Calculated properties

## amorphous Si$_{3}$N$_{4}$ with surface densities of 4.3 NH$_{2}$ and 4.3 NH per nm², reaction benzaldehyde → C7H6O* (in which the surface's Si-N bond parts), 1.16 nm² supercell, gas pressure 10 Pa
transition-state theory on r²SCAN+rVV10 results
remark: this method missed its lab check on sticking probabilities; its edge-sharing tetrahedra may be unusually reactive; one patch of a glass that a learned potential made; the slab has a lower form
Arrhenius activation energy referenced to the adsorbed state at 250 °C: 1.17 eV
log10 of the prefactor of the reaction from the adsorbed state in s⁻¹ at 250 °C: 11.1
log10 of the rate constant from the adsorbed state in s⁻¹ at 250 °C: -0.2
log k$_{b}$ (base 10, backward reaction, s⁻¹) at 250 °C: -2.7
log10 of the forward rate per site in s⁻¹ at 250 °C, ignoring the reverse reaction: -6.1

## OH-terminated amorphous HfO$_{2}$ (6.7 OH nm⁻²), reaction O-H* + HfCp2Me2 → O-Hf(C5H5)2Me* + CH4 (HfCp2Me2 = bis(cyclopentadienyl)dimethylhafnium) at a full inhibitor layer of trimethoxy(propyl)silane (bound by Si(nPr)(OMe)3 + H* → SiC5H13O2* + CH4O; 2.5 per nm²), 1.19 nm² supercell, gas pressure 10 Pa
transition-state theory on optB88-vdW//r²SCAN+rVV10 results
remark: not checked against measurements; from a constrained structure, not a true saddle; one patch of a glass that a learned potential made; with estimated vibrations
Arrhenius activation energy referenced to the adsorbed state at 250 °C: 3.86 eV
log10 of the rate constant from the adsorbed state in s⁻¹ at 250 °C: -25.9
log10 of the reactive sticking coefficient at 250 °C: -36.2

## OH-terminated amorphous Al$_{2}$O$_{3}$ (7.2 OH nm⁻²), reaction [C6H4N3]* + MoCl5 → Cl* + [C6H4N3]MoCl4 at a full inhibitor layer of benzotriazole (bound by benzotriazole + OH* → C6H4N3* + H2O; 3.6 per nm²), 1.11 nm² supercell, gas pressure 10 Pa
transition-state theory on optB88-vdW//r²SCAN+rVV10 results
remark: not checked against measurements; from a constrained structure, not a true saddle; one patch of a glass that a learned potential made; the slab has a lower form; with estimated vibrations
Arrhenius activation energy referenced to the adsorbed state at 400 °C: 2.28 eV
log10 of the rate constant from the adsorbed state in s⁻¹ at 400 °C: -6.7
log10 of the reactive sticking coefficient at 400 °C: -18.0

## bare W(110), reaction HfCp(OMe)3 → C8H13HfO3* + H* (by C-H scission; HfCp(OMe)3 = (cyclopentadienyl)trimethoxohafnium) at a full inhibitor layer of bis(dimethylamino)dimethylsilane (bound by SiMe2(NMe2)2 → SiC4H12N* + C2H6N*; 1.3 per nm²), less one molecule per cell,, 1.48 nm² cell, gas at 10 Pa
transition-state theory on r²SCAN+rVV10 results
remark: not checked against measurements; with estimated vibrations
Arrhenius activation energy referenced to the adsorbed state at 250 °C: 0.08 eV
log10 of the prefactor of the reaction from the adsorbed state in s⁻¹ at 250 °C: 13.1
log10 of the rate constant from the adsorbed state in s⁻¹ at 250 °C: 12.4
log k$_{b}$ (base 10, backward reaction, s⁻¹) at 250 °C: 2.7
log10 of the reactive sticking coefficient at 250 °C: 0.0

## Si(100)-(2×1):H with one H per dimer atom, reaction Si-H* + hexyne → Si-(hexyne·H)* (hexyne = 3-hexyne), 1.18 nm² supercell, gas pressure 10 Pa
transition-state theory on r²SCAN+rVV10 results
remark: this method missed its lab check on sticking probabilities; a higher saddle may lie on the way; an unconfirmed saddle
Arrhenius activation energy referenced to the adsorbed state at 250 °C: 1.11 eV
log10 of the prefactor of the reaction from the adsorbed state in s⁻¹ at 250 °C: 11.3
log10 of the rate constant from the adsorbed state in s⁻¹ at 250 °C: 0.6
log k$_{b}$ (base 10, backward reaction, s⁻¹) at 250 °C: -13.3
log10 of the reactive sticking coefficient at 250 °C: -13.2

## amorphous Ta2O5 with 4.7 OH per nm², reaction O-H* + Ru(tmm)(CO)3 → O-Ru(CO)3(tmm·H)* (Ru(tmm)(CO)3 = tricarbonyl(trimethylenemethane)ruthenium) at a full inhibitor layer of bis(dimethylamino)dimethylsilane (bound by SiMe2(NMe2)2 + H* → SiC4H12N* + C2H7N; 3.1 per nm²), less one molecule per cell,, 1.27 nm² cell, gas at 10 Pa
transition-state theory on HSE06-D3(BJ)//r²SCAN+rVV10 results
remark: not checked against measurements; from a constrained structure, not a true saddle; one patch of a glass that a learned potential made; the slab has a lower form; with estimated vibrations
Arrhenius activation energy referenced to the adsorbed state at 250 °C: 1.11 eV
log10 of the rate constant from the adsorbed state in s⁻¹ at 250 °C: 2.2
log k$_{b}$ (base 10, backward reaction, s⁻¹) at 250 °C: 5.3
log10 of the forward rate per site in s⁻¹ at 250 °C, ignoring the reverse reaction: -6.9

## amorphous TiO2 with 4.1 OH per nm², reaction O-H* + HfCp2Cl2 → O-Hf(C5H5)2Cl* + HCl (HfCp2Cl2 = dichlorobis(cyclopentadienyl)hafnium), 1.46 nm² cell, gas at 10 Pa
transition-state theory on optB88-vdW//r²SCAN+rVV10 results
remark: r2SCAN+rVV10 missed its lab check on sticking probabilities; a lower path may exist; one patch of a glass that a learned potential made; the saddle covers only part of the step
Arrhenius activation energy referenced to the adsorbed state at 250 °C: 0.69 eV
log10 of the rate constant from the adsorbed state in s⁻¹ at 250 °C: 6.0
log k$_{b}$ (base 10, backward reaction, s⁻¹) at 250 °C: 7.0
log10 of the reactive sticking coefficient at 250 °C: -0.2

## bare TiN(100), reaction RuO4 → RuO3* + O* at a full inhibitor layer of pivalic acid (bound by tBuCOOH → C5H9O2* + ½ H2; 3.9 per nm²), 1.78 nm² cell, gas at 10 Pa
transition-state theory on r²SCAN+rVV10 results
remark: not checked against measurements; each molecule is taken to wait as the bound ion; from a constrained structure, not a true saddle; its electronic state is in doubt; the adsorbed precursor is ionized, so this holds only at about one per cell; the reference layer relaxed to a lower form; the top may be a constrained point on the way into the layer; with estimated vibrations
Arrhenius activation energy referenced to the adsorbed state at 250 °C: 1.27 eV
log10 of the prefactor of the reaction from the adsorbed state in s⁻¹ at 250 °C: 12.1
log10 of the rate constant from the adsorbed state in s⁻¹ at 250 °C: -0.2

## hydroxylated m-ZrO$_{2}$(-111) surface (4.5 bridging OH/nm²), reaction MoCl5 → MoCl4* + Cl* at a full inhibitor layer of bis(dimethylamino)dimethylsilane (bound by SiMe2(NMe2)2 + H* → SiC4H12N* + C2H7N; 2.3 per nm²), less one molecule per cell,, 1.33 nm² supercell, gas pressure 10 Pa
transition-state theory on HSE06-D3(BJ)//r²SCAN+rVV10 results
remark: not checked against measurements; from a constrained structure, not a true saddle; with estimated vibrations
Arrhenius activation energy referenced to the adsorbed state at 400 °C: 0.98 eV
log10 of the rate constant from the adsorbed state in s⁻¹ at 400 °C: 6.3
log10 of the forward rate per site in s⁻¹ at 400 °C, ignoring the reverse reaction: 4.1

## OH-terminated amorphous SiO$_{2}$ (4.1 OH nm⁻²), reaction O-H* + HfCl4 → O-HfCl3* + HCl at a full inhibitor layer of CF3COOH (bound by CF3COOH + OH* → C2O2F3* + H2O; 3.4 per nm²), less one molecule per cell,, 1.45 nm² supercell, gas pressure 10 Pa
transition-state theory on ωB97M-V//r²SCAN+rVV10 results
remark: not checked against measurements; one patch of a glass that a learned potential made; the slab has a lower form; with estimated vibrations
Arrhenius activation energy referenced to the adsorbed state at 250 °C: 0.68 eV
log10 of the rate constant from the adsorbed state in s⁻¹ at 250 °C: 6.6
log k$_{b}$ (base 10, backward reaction, s⁻¹) at 250 °C: 11.5
log10 of the reactive sticking coefficient at 250 °C: -1.1

## pristine Co(0001), reaction Ru(EtCp)2 → C14H17Ru* + H* (by C-H scission; Ru(EtCp)2 = bis(ethylcyclopentadienyl)ruthenium) at a full inhibitor layer of acetylacetone (enol) (bound by Hacac → C5H7O2* + ½ H2; 2.7 per nm²), less one molecule per cell,, 1.47 nm² supercell, gas pressure 10 Pa
transition-state theory on rev-vdW-DF2//r²SCAN+rVV10 results
remark: not checked against measurements; an unconfirmed saddle; the inhibitors move aside, over an unknown barrier; with estimated vibrations
Arrhenius activation energy referenced to the adsorbed state at 250 °C: 0.61 eV
log10 of the rate constant from the adsorbed state in s⁻¹ at 250 °C: 7.2
log k$_{b}$ (base 10, backward reaction, s⁻¹) at 250 °C: 7.4
log10 of the reactive sticking coefficient at 250 °C: -4.0

## bare Mo(110), reaction Hf(NMe2)4 → C8H23HfN4* + H* (by C-H scission; Hf(NMe2)4 = tetrakis(dimethylamido)hafnium) at a full inhibitor layer of ethanol (bound by EtOH → C2H5O* + ½ H2; 5.9 per nm²), less one molecule per cell,, 1.54 nm² cell, gas at 10 Pa
transition-state theory on rev-vdW-DF2//r²SCAN+rVV10 results
remark: not checked against measurements; the reference layer relaxed to a lower form; with estimated vibrations
Arrhenius activation energy referenced to the adsorbed state at 250 °C: 1.11 eV
log10 of the rate constant from the adsorbed state in s⁻¹ at 250 °C: -1.6
log k$_{b}$ (base 10, backward reaction, s⁻¹) at 250 °C: 3.2
log10 of the reactive sticking coefficient at 250 °C: -16.5

## bare Cu(111), reaction [C4H9S]* + MoCl5 → Cl* + [C4H9S]MoCl4 at a full inhibitor layer of butanethiol (bound by BuSH → C4H9S* + ½ H2; 6.1 per nm²), less one molecule per cell,, 1.48 nm² cell, gas at 10 Pa
transition-state theory on optB88-vdW//r²SCAN+rVV10 results
remark: not checked against measurements; each molecule is taken to wait as the bound ion; from a constrained structure, not a true saddle; the adsorbed precursor is ionized, so this holds only at about one per cell; the top may be a constrained point on the way into the layer; with estimated vibrations
Arrhenius activation energy referenced to the adsorbed state at 400 °C: 0.57 eV
log10 of the rate constant from the adsorbed state in s⁻¹ at 400 °C: 7.9

## bare Ru(0001), reaction Ru(chd)(CO)3 → Ru(chd)(CO)2* + CO* (Ru(chd)(CO)3 = tricarbonyl(1,3-cyclohexadiene)ruthenium) at a full inhibitor layer of butylphosphonic acid (bound by BuPO3H2 → PC4H10O3* + ½ H2; 5.7 per nm²), 1.57 nm² cell, gas at 10 Pa
transition-state theory on r²SCAN+rVV10 results
remark: not checked against measurements; a surface atom is drawn up, over an unknown barrier; from a constrained structure, not a true saddle; other bonds change too; the reference layer relaxed to a lower form; the top may be a constrained point on the way into the layer; with estimated vibrations
Arrhenius activation energy referenced to the adsorbed state at 250 °C: 6.35 eV
log10 of the rate constant from the adsorbed state in s⁻¹ at 250 °C: -51.0
log10 of the reactive sticking coefficient at 250 °C: -64.4

## native oxide of tungsten, modeled as amorphous WO$_{3}$ with 4.1 OH per nm², reaction O-H* + MoO2Cl2 → O-MoO2Cl* + HCl at a full inhibitor layer of acetic acid (bound by AcOH + OH* → C2H3O2* + H2O; 3.4 per nm²), less one molecule per cell,, 1.46 nm² supercell, gas pressure 10 Pa
transition-state theory on optB88-vdW//r²SCAN+rVV10 results
remark: not checked against measurements; one patch of a glass that a learned potential made; with estimated vibrations
Arrhenius activation energy referenced to the adsorbed state at 400 °C: 0.87 eV
log10 of the rate constant from the adsorbed state in s⁻¹ at 400 °C: 6.7
log k$_{b}$ (base 10, backward reaction, s⁻¹) at 400 °C: 10.8
log10 of the reactive sticking coefficient at 400 °C: -4.8